- AlCCo2Fe (P2/m, No. 10): r²SCAN+rVV10 density of states within about 0.4 eV of the Fermi level 0.556 states/eV per atom, spin polarisation near the Fermi level -32.58 %, largest spin moment on one atom 2.124 μB
- AsCaCu (P63/mmc, No. 194), tellurium-on-arsenic substitution (Te_As), 1-in-8 replacement: GGA-PBEsol density of states within about 0.4 eV of the Fermi level 0.342 states/eV per atom
- C2GeHf4P (P-6m2, No. 187), boron-on-carbon substitution (B_C), 1-in-8 replacement: r²SCAN density of states within about 0.4 eV of the Fermi level 0.289 states/eV per atom
- AuCuIn4 (I422, No. 97): GAM density of states within about 0.4 eV of the Fermi level 0.373 states/eV per atom
- Se8Ta3W, two-dimensional crystal: HSE density of states within about 0.4 eV of the Fermi level 0.307 states/eV per atom
- Pt2S3 (R-3m), neutral Pt vacancy (3-fold site), 40-atom cell: r²SCAN density of states within about 0.4 eV of the Fermi level 0.233 states/eV per atom
- Cr5Mo4 (I4/mmm, No. 139), neutral vacancy on the chromium sublattice (V_Cr) (14-fold site), supercell size: 27 atoms: GGA-PBEsol density of states within about 0.4 eV of the Fermi level 0.817 states/eV per atom
- CN2Ti2V (I4mm, No. 107), boron-on-carbon substitution (B_C), 1-in-5 replacement: r²SCAN density of states within about 0.4 eV of the Fermi level 0.462 states/eV per atom
- Hf3IrSb2Zr3 (P31m, No. 157), neutral zirconium-on-hafnium antisite defect (Zr_Hf), supercell size: 27 atoms: HSEsol density of states within about 0.4 eV of the Fermi level 0.517 states/eV per atom
- CoPt9Sn2 (P4/mmm): r²SCAN (remark: not the ground state) density of states within about 0.4 eV of the Fermi level 0.632 states/eV per atom, spin polarisation near the Fermi level -23.21 %, largest spin moment on one atom 2.398 μB
- Pd2Pt3Zn4 (P-3m1, No. 164): LDA density of states within about 0.4 eV of the Fermi level 0.308 states/eV per atom
- Cu2PdSe4 (Imma, No. 74): GGA-PBEsol density of states within about 0.4 eV of the Fermi level 0.626 states/eV per atom
- Sc4SbS2 (P21/m), Se substituting for S, 1 in 8: HSE density of states within about 0.4 eV of the Fermi level 0.408 states/eV per atom
- UReB3 (P63/mmc), Hf substituting for U, 1 in 6: GGA-PBEsol density of states within about 0.4 eV of the Fermi level 0.556 states/eV per atom
- Cu3Sb (R-3m): r²SCAN (remark: doubtful) density of states within about 0.4 eV of the Fermi level 0.255 states/eV per atom
- PdSnY (P31m, No. 157), nickel-on-palladium substitution (Ni_Pd) (next to 6 Sn and 3 Y), 1-in-9 replacement: r²SCAN density of states within about 0.4 eV of the Fermi level 0.373 states/eV per atom